According to r2SCAN, the Zn_Cu-H_i pair in copper [#225] (supercell of 108 sites, pair distance 3.99 Å, 1 shared host neighbour, H with 6 neighbouring Cu) has a shortest hydrogen-copper distance of 1.82 Å.